First-principles data

Within r2SCAN, fcc Ir(100) under a thin melt-quenched SiO2 layer (layer of 38 atoms per nm², mean of 2 samples, 118 Å² surface cell) (remark: not checked against measurements; a learned potential made the layer) is found to have a k∥-conserving fraction of electron reflection of 0.46 and a probability of electron reflection into another band of 0.40.

Within r2SCAN, I4/mmm Pt2Si(112) roughened by 0.5 monolayer of its own atoms on random lattice sites (mean of 2 samples, 137 Å² surface cell) (remark: not checked against measurements) is found to have a k∥-conserving fraction of electron reflection of 0.41 and a probability of electron reflection into another band of 0.37.

fcc rhodium (111) surface with 8.0 nitrogen atoms per square nanometer, deposited at random sites and annealed (mean of 2 samples, 100 Å² surface cell) was studied in r2SCAN (remark: not checked against measurements), where its k∥-conserving fraction of electron reflection equals 0.37 and its probability of electron reflection into another band equals 0.53.

Within r2SCAN, fcc iridium (111) surface with 7.8 carbon atoms per square nanometer, deposited at random sites and annealed (mean of 2 samples, 102 Å² surface cell) (remark: not checked against measurements) is found to have a k∥-conserving fraction of electron reflection of 0.28 and a probability of electron reflection into another band of 0.53.